tetragonal Sc8Si5C [I-4, No. 82]
functional: DFT-r2SCAN
remark: without LO-TO splitting
highest Γ-point phonon frequency: 417 cm-1